Computed values

tetragonal Mn2SeTe (space group P4/mmm) by MACE-MPA-0 (machine-learned potential) (remark: not the ground state) => E_form -0.21 eV atom⁻¹